cyclo[C(CH3)(O)CHCHCHCH]* + O* → cyclo[C(CH3)(O)CHCCHCH]* + OH* on Rh(100)
functional: rev-vdW-DF2
remark: not checked against measurements
Δ_rE for separately adsorbed species: 0.42 eV

initially bare Ag(111), after adsorbing 4.6 H per nm², reaction 1/2 H2(g) → H(surface), 0.86 nm² cell
functional: r2SCAN+rVV10
remark: this method missed its lab check
integral reaction energy at this coverage, averaged from zero coverage: 0.07 eV
average reaction energy from 3.5 per nm² to this coverage: 0.05 eV

ZnSe (zinc(II) selenide), F-for-Se substitution, relaxed off-site F configuration, +1 charge state
functional: DFT (PBEsol)
F–Zn distance for the 2 nearest Zn atoms among the neighbors of F and of its initial site: 2.02 Å
interatomic distance from F to its 3rd nearest Zn among the neighbours of F and of its original site: 3.32 Å
distance r(F–Zn) to the 4th nearest Zn (counting atoms neighbouring F or its site before relaxation): 3.33 Å

Sb2Te3 (antimony tritelluride), lattice Sb atom given an initial recoil energy, tetradymite, 6 Te neighbours, 140 atoms, 0 K, r2SCAN+rVV10 lattice, kick direction [-0.49 -0.51 1 -0.26], 24° off the nearest bond, impact parameter 1.3 Å at the Te atom 2.9 Å downstream
functional: r2SCAN molecular dynamics
remark: not checked against measurements
stored defect energy after relaxation (13.1 eV PKA): 2.92 eV
stored defect energy after relaxation (14.3 eV PKA): 2.92 eV